First-principles data

With DFT (r2SCAN), we obtain for thortveitite-type In<sub>2</sub>Si<sub>2</sub>O<sub>7</sub> (temperature: 300) a lattice thermal conductivity along [001] at room temperature obtained by solving the BTE with r2SCAN force constants of 10.58 W/m-K.
Calculations on K<sub>2</sub>MgS<sub>2</sub> [Ibam] (temperature: 300) with DFT (r2SCAN) yield a lattice thermal conductivity along [001] at room temperature obtained by solving the BTE with r2SCAN force constants of 2.25 W/m-K.
With DFT (r2SCAN), we obtain for Cu<sub>6</sub>Cd<sub>3</sub>Sb<sub>4</sub>Se<sub>12</sub> [R3] (temperature: 300) a lattice thermal conductivity along [001] at room temperature obtained by solving the BTE with r2SCAN force constants of 1.79 W/m-K.
Calculations on andalusite (Al<sub>2</sub>SiO<sub>5</sub>) (temperature: 300) with DFT (r2SCAN) yield a lattice thermal conductivity along [001] at room temperature obtained by solving the BTE with r2SCAN force constants of 14.97 W/m-K. In the lab, Al2SiO5 (Pnnm) shows a thermal conductivity of 11 W/(m K) (andalusite, single crystal, 273 K, crystal orientation unknown).